We ran r²SCAN on AgNiAsBr in R3m, rhombohedral (at 1.5 GPa) and found that its density of states within about 0.2 eV of the Fermi level is 0.653 states/eV per atom and its mean Fermi velocity is 3.261 10⁵ m/s.

We ran PBE on NbCrAlC in P6_3mc, hexagonal and found that its density of states within about 0.2 eV of the Fermi level is 0.564 states/eV per atom.

When RhRu2Al3 in P-3m1, trigonal is calculated with RPBE, the density of states within about 0.2 eV of the Fermi level is 0.535 states/eV per atom.

When ordered Hg0.5Cd0.5Se0.5Te0.5 in Amm2, orthorhombic is calculated with PBEsol, the density of states within about 0.2 eV of the Fermi level is 0.239 states/eV per atom and the mean Fermi velocity is 7.205 10⁵ m/s.

We ran BLYP on Ag2CoAl in P3m1 (at 2.5 GPa) and found that its density of states within about 0.2 eV of the Fermi level is 0.619 states/eV per atom, its mean Fermi velocity is 4.062 10⁵ m/s, its spin polarisation near the Fermi level is -35.19 % and its largest spin moment on one atom is 1.011 μB.

When tetragonal CsO2 (biaxially strained by -3.6% in the (001) plane) is calculated with rVV10, the density of states within about 0.2 eV of the Fermi level is 2.103 states/eV per atom, the mean Fermi velocity is 1.022 10⁵ m/s, the energy relative to the unstrained cell is 15.16 meV/atom and the mean in-plane stress, positive in tension is -3.172 GPa.

We ran SCAN on WMoNi5Ir in Amm2, orthorhombic (lattice parameters set to WMoRu5Ir values) and found that its density of states within about 0.2 eV of the Fermi level is 0.954 states/eV per atom.

When ordered Sn0.5Si1.5GeC in Pmm2, orthorhombic (+1.5% axial strain in the [010] direction) is calculated with LDA, the density of states within about 0.2 eV of the Fermi level is 0.225 states/eV per atom.